Calculated properties

With r2SCAN meta-GGA, we obtain for Sc2Hf3TaN6 in No. 12 a field gradient Vzz (Sc) of -0.31 ×10²¹ V/m², a field gradient's asymmetry (Sc) of 0.19, a quadrupole coupling size (Sc) of 1.62 MHz, a highest NQR line (Sc) of 0.346 MHz, a field gradient Vzz (Ta) of 2.75 ×10²¹ V/m² and a field gradient's asymmetry (Ta) of 0.47.